| Formula | Space group | Case | Method | Remark | Formation energy [eV] |
|---|---|---|---|---|---|
| LaRhGe2 | Cmcm | neutral Rh vacancy, 32-atom cell, from the pure elements | PET-MAD-S 1.6 (machine-learned potential) | - | 1.64 |
| BaCuZnAl | R3m | neutral H interstitial, 32-atom cell, from the pure elements | optB88-vdW | doubtful: it includes the strain energy of another functional's geometry | -0.65 |
| CdIn2SiAs4 | I-42m | neutral In-on-Si antisite, 32-atom cell, from the pure elements | SG4 | doubtful: it includes the strain energy of another functional's geometry | 0.60 |
| tetragonal BiAg$_4$Ba$_2$As$_3$ | P$\bar{4}$m2 | neutral krypton at an interstitial site, vs. pure elements, 30 atoms/cell | r²SCAN | doubtful | 3.90 |
| hexagonal Ni$_6$ScP$_4$ | P$\bar{6}$m2 | neutral nickel-site vacancy (4-fold site), vs. pure elements, 33 atoms/cell | MACE-MPA-0 (machine-learned potential) | - | 1.02 |
| monoclinic CaB$_2$N$_4$H$_{16}$ | C2/m | neutral native nitrogen interstitial, vs. pure elements, 69 atoms/cell | rVV10 | - | 0.90 |
| Ca2Pd4Ge3Si | P-4m2 | neutral Si interstitial, 30-atom cell, from the pure elements | HSE | doubtful: it includes the strain energy of another functional's geometry | 1.47 |
| K2NbRuO6 | Fm-3m | neutral Ru vacancy, 40-atom cell, from the pure elements | mBEEF | doubtful: it includes the strain energy of another functional's geometry | 8.99 |
| SrAu11Cu | P-1 | neutral Cu-on-Au antisite (next to 8 Au and 2 Cu), 26-atom cell, from the pure elements | PET-OMAD-S (machine-learned potential) | - | -0.05 |
| hexagonal Ag$_2$Au$_3$Sr | P6/mmm | neutral gold-site vacancy, vs. pure elements, 36 atoms/cell | HSE | doubtful: it includes the strain energy of another functional's geometry | 0.96 |
| monoclinic In$_5$NP$_2$As$_2$ | Cm | neutral arsenic antisite on the phosphorus site (site 2 of 2), vs. pure elements, 30 atoms/cell | GGA-PBEsol | - | 0.07 |
| Rb2CoSe2 | Ibam | neutral Co interstitial, 30-atom cell, from the pure elements | SOGGA11 | not the ground state; doubtful: it includes the strain energy of another functional's geometry | 1.91 |
| Pb3CdSe3Te | R3m | neutral Te-on-Se antisite (site 1 of 3), 32-atom cell, from the pure elements | BLYP | - | 0.40 |
| tetragonal Rh$_4$SrP$_3$ | P4/mmm | neutral strontium-site vacancy, vs. pure elements, 32 atoms/cell | rVV10 | doubtful: it includes the strain energy of another functional's geometry | 2.82 |
| rhombohedral Al$_6$GaAs$_6$Sb | R3m | neutral hydrogen at an interstitial site, vs. pure elements, 42 atoms/cell | GGA-PBEsol | doubtful | 1.66 |
| orthorhombic Al$_6$Ni$_5$Pt | Pmmm | neutral nickel-site vacancy (site 1 of 3), vs. pure elements, 24 atoms/cell | HSE | doubtful: it includes the strain energy of another functional's geometry | 1.15 |
| rhombohedral Mo$_3$S$_3$Br | R$\bar{3}$ | neutral bromine-site vacancy, vs. pure elements, 28 atoms/cell | r²SCAN | - | 3.21 |
| orthorhombic InCu$_6$Si | Pmm2 | neutral copper antisite on the silicon site, vs. pure elements, 32 atoms/cell | GGA-PBEsol | - | 0.54 |
| monoclinic Ti$_2$HfMg$_3$N$_6$ | C2/m | neutral native nitrogen interstitial, vs. pure elements, 48 atoms/cell | GGA-PBEsol | - | 3.47 |
| Ga4P3As | P2221 | neutral Ga vacancy (next to 1 As and 3 P), 32-atom cell, from the pure elements | MS2 | doubtful: it includes the strain energy of another functional's geometry | 4.12 |
| orthorhombic W$_6$PCl$_{17}$ | Imm2 | neutral tungsten-site vacancy (8-fold site), vs. pure elements, 24 atoms/cell | SevenNet-l3i5 (machine-learned potential) | doubtful: it includes the strain energy of another functional's geometry | 1.84 |
| tetragonal MnCu$_3$La$_2$Ge$_4$ | P$\bar{4}$m2 | neutral lanthanum-site vacancy, vs. pure elements, 30 atoms/cell | r2SCAN+rVV10 | - | 4.97 |
| Zr2Cu2GeSiAs2 | P-4m2 | neutral As-on-Cu antisite (site 2 of 2), 32-atom cell, from the pure elements | SOGGA11 | doubtful: it includes the strain energy of another functional's geometry | 2.40 |
| Fe3ZnAl4 | P4/mmm | neutral Al-on-Fe antisite (site 1 of 3), 32-atom cell, from the pure elements | r²SCAN | doubtful | 0.32 |